| formula | system | method | remark | elastic tensor component C44 [GPa] | elastic tensor component C55 [GPa] | elastic tensor component C66 [GPa] |
|---|---|---|---|---|---|---|
| polar orthorhombic (Pca21) Hf0.5Zr0.5O2 with Ca on 3.12% of the cation sites, compensating vacancies on 1.56% of the O sites and uncompensated vacancies on 3.12% of the O sites | stress-free, one quasi-random Zr16Hf15CaO61 cell, single domain, axis 1 the long one and 3 along the polarization as counted from fluorite | HSE06 | not checked against measurements | 85 | 77 | 113 |